Computed values

Formula & Symmetry & Functional & Shear modulus μ [GPa] & Elastic modulus (E) [GPa] \\
\hline
Hg4NaSbTe3 & P-43m & r2SCAN meta-GGA & 16 & 41 \\
Mn3N & Amm2 & r2SCAN meta-GGA & 88 & 204 \\
MnTiO(PO4) & C2/c & r²SCAN+U & 70 & 182 \\
V12CuO30 & C2/m & r2SCAN meta-GGA & 29 & 77 \\
ZrNb3Fe4Sb4 & P-43m & r2SCAN meta-GGA & 84 & 213 \\
RaTl2GeTe4 & P2_1/c & r2SCAN meta-GGA & 7 & 19 \\
CaCl2F8 & I422 & r2SCAN meta-GGA & 16 & 43 \\
Hg2AsBr & I-42d & r²SCAN+rVV10 & 4 & 12 \\
DyFeO3 & R3c & r2SCAN meta-GGA & 69 & 180 \\
VSb2 & I4/mcm & r2SCAN meta-GGA & 36 & 91 \\
InTaOs2 & Fm-3m & r2SCAN meta-GGA & 136 & 349 \\
PbSb2O6-type MnSb2O6 & - & r2SCAN meta-GGA & 59 & 155 \\
CuZn3Ti4N8 & P1 & r2SCAN meta-GGA & 51 & 139 \\
Al8FeMo2 & C2/m & r2SCAN meta-GGA & 97 & 237 \\
MgB12H9 & P-3m1 & r2SCAN meta-GGA & 27 & 66 \\
CoIr2 & P63mc & r2SCAN meta-GGA & 157 & 403 \\
Mn2RaN2 & P-3m1 & r2SCAN meta-GGA & 53 & 133 \\
Fe3SbO6 & P-3 & r²SCAN+U+rVV10 & 19 & 49 \\
Be5SiP2 & I-4m2 & r²SCAN+rVV10 & 81.6 & 191 \\
Ga3MnAs4 & P-43m & r2SCAN meta-GGA & 21 & 56 \\
Cu2PtPd & Fm-3m & r2SCAN meta-GGA & 42 & 118 \\
Cu(C10H10N4)(NO3)2 & P-1 & r²SCAN+rVV10 & 9 & 24 \\
SrCaAu2As2 & P-3m1 & r2SCAN meta-GGA & 34 & 88 \\
BaV6O16 & P-1 & r²SCAN+U & 22 & 57 \\